1. AlMe3 adsorbed on hydroxylated bixbyite In2O3(111), with 3.4 bridging OH per nm², coverage 0.56 per nm², intact: rev-vdW-DF2//r²SCAN+rVV10 (remark: not checked against measurements; at best metastable, as a reacted form is lower in r2SCAN+rVV10) adsorption energy (against half a free Al2Me6 molecule) -1.29 eV
2. Si-substituted Pca2₁ Hf$_{0.5}$Zr$_{0.5}$O$_{2}$, 6.25% of cation sites, (111) epitaxial film, -2% biaxial strain, alloy modeled by one Hf$_{15}$Zr$_{15}$Si$_{2}$O$_{64}$ SQS: LDA (remark: not checked against measurements; linear only in small fields) mean static permittivity (at fixed strain) 27.9, static permittivity normal to the film (at fixed strain) 30.8, static permittivity along the long axis a (at fixed strain) 19.1, static permittivity along b (at fixed strain) 28.2, static permittivity along the polar axis c (at fixed strain) 36.2
3. the gas-phase ion-pair formation e⁻ + SnEt → Sn⁻ + C2H5⁺ + e⁻: PBE0-D3(BJ)//ωB97X-D3(BJ) (remark: not checked against measurements) thermochemical threshold energy at 0 K 8.91 eV
4. AlRh (space group Pm3̄m), Cl-for-Al substitution: r2SCAN (remark: not checked against measurements) formation energy relative to that of Cl's most stable site (extreme Rh-rich limit, where a native defect costs no energy) 0.00 eV, formation energy relative to that of Cl's most stable site (extreme Al-rich limit, where a native defect costs no energy) 1.64 eV, formation energy relative to that of Cl's most stable site (chemical potentials midway between their two extremes) 0.00 eV